Calculated properties

Compound; Space group; Case; Method; Remark; Result
Ruddlesden–Popper (RP) compound Ca4Zr3O10; -; stress-free P21/c crystal, undistorted RP cell directions, a no longer than b; PBEsol on r2SCAN+rVV10 geometries; "not checked against measurements; the Ruddlesden-Popper cell can't hold tilts that may lower it"; "site-averaged aa component of the Ca Born effective charge tensor 2.37 e; average Z*bb(Ca) 2.37 e; avg. Ca Born effective charge (BEC, cc component) 2.47 e; site-averaged aa component of the Zr Born effective charge tensor 5.77 e; average Z*bb(Zr) 5.77 e; avg. Zr Born effective charge (BEC, cc component) 5.35 e"
unsupported (001) nanosheet comprising 6 cationic layers of m-ZrO2 (P21/c); -; 1 O removed per 27 Å² of each surface, with 2 F added in place of each; HSE06 on r2SCAN+rVV10 geometries; "not checked against measurements; the k-mesh can miss a band edge"; EA (bulk band edge, mean of both faces) 3.23 eV
the gas-phase dissociation Ru(dmbd)(CO)3⁻ (rearranged) → Ru(CO)3⁻ + dmbd; -; dmbd: 2,3-dimethylbutadiene; ωB97M-V//ωB97X-D3(BJ); not checked against measurements; ΔE_diss(0 K) 1.43 eV
trigonal W2C; P-31m; vacancy-mediated ruthenium diffusion, substitutional on the W site, paired with V_W; RPBE on r2SCAN geometries; the same calculation in r2SCAN missed its lab check; activation energy for diffusion with a frozen-in vacancy concentration 2.57 eV
H_i defect in amorphous In-Ga-Zn oxide, cation ratio In:Ga:Zn = 1:1:4; -; -; DD-PBE0; "a learned potential made the glass; leaves out levels buried in the valence band"; standard deviation across sites of the occupied Kohn–Sham hydrogen level, in the -1 charge state 0.20 eV
gaseous Ag(dmap); -; dmap: 1-dimethylamino-2-propoxo; PBE0-D3(BJ); -; "R(Ag-O), central atom-ligand 2.098 angstrom; R(Ag-N), central atom-ligand 2.427 angstrom; IAO net atomic charge on the central silver atom 0.63 e; Q_Bader of the central Ag 0.56 e"
ZnTe; -; carbon on the tellurium site, μi = μi(pure element) for every species; r2SCAN+rVV10 with HSE06 band edges; not checked against measurements; "defect formation energy with EF halfway between the VBM and CBM 3.98 eV; most stable charge state with the Fermi level at midgap -2 e"
a-InGaZnO4 (cooling rate 270 K/ps); -; "O atom (bonded to 2 In, 1 Ga and 1 Zn; 2.62 Å from the defect) at an O vacancy holding one H (charge -1; as H on metal; the missing O was bonded to 2 In and 1 Zn; nearest metals In at 1.9 Å, In at 2.0 Å, In at 2.6 Å, Ga at 3.2 Å and Ga at 3.3 Å)"; DFT (r2SCAN); "such values missed their lab check; a learned potential made the glass; metals trap two of the electrons, and in HSE06 such forms are almost never as stable as charge +1; includes a lasting rearrangement of the glass"; "¹⁷O quadrupolar coupling constant C_Q 2.87 MHz; EFG asymmetry parameter η 0.87"
the reaction AlH3(N(CH3)3)* → AlH3* + N(CH3)3* on Al/Rh-terminated RhAl(110); -; -; optB88-vdW//rev-vdW-DF2; "the same calculation in rev-vdW-DF2 missed its lab check; it probably has a faster way to split"; "activation barrier relative to the adsorbed reactant 0.89 eV; saddle-point energy with respect to the gaseous reactant -2.14 eV"
baddeleyite-type HfO2; -; oxygen vacancy paired with niobium on the hafnium site, O site in a shell of 4 Hf, mean radius 2.20 Å, charge states 0 and -1 with net moments of 1 μB and 2 μB respectively; HISS; -; "configuration coordinate displacement ΔQ for the 0/-1 transition 1.52 amu^½ Å; ΔR_max between charge states 0 and -1 0.10 angstrom"
gaseous HfCpF3; -; name: (cyclopentadienyl)trifluorohafnium; binary-encounter-Bethe (BEB) theory on Hartree-Fock orbitals with an ωB97M-V threshold; "not checked against measurements; Hartree-Fock's electronic state may differ from DFT's"; "total electron ionization cross section at 10 eV 0.0333 Å²; total electron ionization cross section at 12 eV 0.598 Å²; total electron ionization cross section at 15 eV 1.38 Å²; total electron ionization cross section at 20 eV 3.80 Å²; total electron ionization cross section at 30 eV 8.69 Å²; total electron ionization cross section at 50 eV 13.5 Å²"
In-Ga-Zn oxide (amorphous, 4:1:1 metal atomic ratio); -; "O atom (bonded to 3 In and 1 Zn; 3.86 Å from the defect) at interstitial H (charge -1; as H on metal; nearest metals In at 1.8 Å, In at 2.1 Å, Zn at 2.2 Å, Zn at 2.8 Å and Ga at 3.0 Å)"; HSE06 on r2SCAN geometries; "such values missed their lab check; a learned potential made the glass; the structure isn't a minimum in HSE06; usually not the lowest form at this charge"; ¹⁷O quadrupolar coupling constant C_Q -2.14 MHz
amorphous In-Zn oxide (In:Zn = 1:1); -; "O atom (neighbours Zn at 1.91 Å (which has 4 O), Zn at 1.93 Å (3 O), In at 2.19 Å (5 O), In at 2.41 Å (6 O); 3.43 Å from the defect) at an O vacancy (charge +2; the missing O was bonded to 2 In and 1 Zn; nearest metals In at 2.0 Å, In at 2.1 Å, Zn at 2.8 Å, Zn at 3.3 Å and Zn at 3.5 Å), 1 eV broadening, energy scale calibrated to ZnO's measured peak"; LAK with a full core hole on r2SCAN geometries; "such values missed their lab check; a learned potential made the glass"; "onset energy of the oxygen K-edge NEXAFS spectrum at the 0.25 Mb level 531.55 eV; spectral centroid Ec of the oxygen K-edge absorption in the range 528 to 548 eV 538.30 eV; O K-edge XANES peak energy (peak 1 of 4) 533.6 eV; position of the 2nd of 4 oxygen K-edge absorption peaks 539.2 eV; photon energy at the 3rd of 4 O K-edge absorption maxima 542.2 eV; energy position of peak 4 of 4 in the O K-edge X-ray absorption near-edge structure 544.0 eV"
Ti(CH3CH(CH3)O) bound to the mixed Si–Ti termination of Ti5Si3(0001); -; -; rev-vdW-DF2; the program warned about an electronic state; "shortest Ti(adsorbate)–Ti(surface) bond length 2.55 angstrom; d_min(Ti–Si), adsorbate Ti to surface Si 2.59 angstrom; d_min(O–Ti), adsorbate O to surface Ti 2.02 angstrom; carbon–carbon bond length in the adsorbate 1.52 angstrom; intra-adsorbate Ti–O bond length 2.02 angstrom; intra-adsorbate C–O bond length 1.45 angstrom"
freestanding monolayer h-BN with Sn substituted at the N site; -; -; hybrid DFT (HSE06); such sites, shapes and spins missed their lab check; "net spin polarization N_↑ − N_↓ in the -1 charge state 0.0 μ_B; shortest Sn–B bond length, charge state -1 2.25 angstrom; Bader charge of Sn for the defect in charge state -1 0.13 e"
rearranged NH2/NH-terminated amorphous Si3N4 after replacement of 1.7 NH2/nm² with F; -; A = 1.16 nm² per surface cell; r2SCAN+rVV10; one patch of a glass that a learned potential made; "pre-modification mean Bader charge of surface Si that becomes bonded to 1 added F 3.19 e; avg. Bader partial charge, surface Si carrying 1 added F, after modification 3.23 e; average initial length of the Si–N back bonds left unbroken by the modification, for surface Si atoms that bond to 1 added F 1.767 angstrom; dbb(Si–N), mean over intact back bonds, after modification, surface Si bonded to 1 added F 1.750 angstrom"
YAG (Y3Al5O12); Ia-3d; interstitial N; DFT (r2SCAN); this charge state isn't settled; "d_min(N–O), q = +3 1.28 angstrom; d_min(N–O), q = +2 1.36 angstrom; d_min(N–O), q = 0 1.36 angstrom; d_min(N–O), q = -1 1.48 angstrom; d_min(N–Al), q = -3 1.79 angstrom"
WAl5; P6322; (10-11) surface, outer planes as cut: Al/Al/W/Al at depths of 0.0/0.3/0.6/1.0 Å; RPBE//rev-vdW-DF2; not checked against measurements; work function Φ 4.01 eV
the gas-phase dissociation Fe(NO)2⁺ → Fe(NO)⁺ + NO; -; -; ωB97M-V//ωB97X-D3(BJ); "not checked against measurements; unsure, as CCSD(T) disagrees; spin-contaminated"; ΔE_diss(0 K) 1.42 eV
gas-phase reaction WCl5(NH2) → WCl5 + NH2; -; -; ωB97M-V//PBE0-D3(BJ); "not checked against measurements; spin-orbit coupling is treated only roughly"; "bond dissociation enthalpy (BDE) at 298 K 205.3 kJ mol⁻¹; ΔGr at 298 K and 1 bar 155 kJ mol⁻¹; ΔGr at 500 K and 1 bar 122 kJ mol⁻¹; ΔGr at 700 K and 1 bar 89 kJ mol⁻¹"
O3 on fluorinated wurtzite ZnO(10-10) with 11.9 F/nm²; -; undissociated, 0.75 molecules/nm²; r2SCAN+rVV10; the surface is metastable, as it has a lower form; "total Bader charge summed over the adsorbate atoms, net of nuclear charge -0.11 e; vacuum energy level shift on adsorption -0.17 eV"
Si at the hcp Ru Σ13 (31-40)[0001] symmetric tilt boundary; -; Γ = 1/0.83 atoms/nm²; DFT (PBEsol); only its sign in r2SCAN was checked against measurements; Rice-Wang change in cleavage work per impurity atom (negative when embrittling), impurity at its minimum-energy site on either cleaved surface -0.49 eV
gaseous OCH3⁺; -; singlet, rearranged, cation of: methoxy radical; ωB97X-D3(BJ); -; "zero-point energy EZP 1.112 eV; lowest harmonic vibrational wavenumber 1025 cm⁻¹; max. harmonic vib. freq. 3622 cm⁻¹"
bare Mo(110); -; "bis(tert-butylimido)bis(dimethylamido)molybdenum adsorbed on a full inhibitor layer of pyridine (bound by pyridine → C5H4N* + ½ H2; 4.6 per nm²), less one molecule per cell,, 1.54 nm² cell"; r2SCAN+rVV10; its electronic state is in doubt; "shortest intermolecular H···H contact (molecule to inhibitor) 2.25 angstrom; h(Mo) of the precursor above the uppermost heavy atom of the unperturbed layer 4.1 angstrom; Bader charge of the adsorbate 0.01 e"